| Formula | System | Functional | Mean bond length from Ag to the ligand's sulfuryl O [Å] | Mean bond length from Ag to water [Å] | Number of hydrogen bonds donated to the outer waters | Number of hydrogen bonds accepted from the outer waters |
|---|---|---|---|---|---|---|
| aqueous-phase [Ag(HSO<sub>4</sub>)(H<sub>2</sub>O)<sub>3</sub>] | roughly tetrahedral, singlet, ligand bound by 1 sulfuryl O, protonated at sulfuryl O; ligand, in any protonation state: sulfate | B3LYP-D4/C-PCM with 12 explicit outer waters | 2.647 | 2.384 | 5 | 4 |